Calculated properties

hexagonal SnTaSe₂ (space group P6̄m2, no. 187)
functional: MACE-MPA-0 (machine-learned potential)
softest optical mode frequency at q = 0 (negative if unstable): 26.41 cm^-1